compound, symmetry, case, functional, heat of solution of scandium on the zirconium sublattice [eV], ΔH_sol(Sc on Zr site) at saturation [eV], relaxation volume of Sc on the Zr site [Å^3]
AlB2-type ZrB2, #191, dilute solid solution of scandium, DFT-r2SCAN, -3.15, -0.33, -1.0